{"compound": "Rh₂CdSn", "space_group": "#225", "method": "r2SCAN+rVV10", "electronic density of states near the Fermi level (within about 0.2 eV) [states/eV per atom]": 0.569, "avg. Fermi velocity v_F [10⁵ m/s]": 3.990}
{"compound": "WV₂ReS₈", "space_group": "#187", "system": "+1.5% shear deformation between [11̄00] and [0001]", "method": "PBE+D3(BJ)", "magnetic moment per atom [μB per atom]": 0.1}
{"compound": "Sc2AlN3", "space_group": "C2/m", "method": "PBE", "transverse sound velocity v_t of the polycrystalline aggregate [km s⁻¹]": 6.108, "Debye temperature from elastic wave velocities [K]": 913.2}
{"compound": "Ti₂TaNbRu₄", "space_group": "#123", "method": "PET-OMAD-S (machine-learned potential)", "remark": "without LO-TO splitting", "highest phonon wavenumber at q = 0 (without LO–TO splitting) [cm-1]": 292}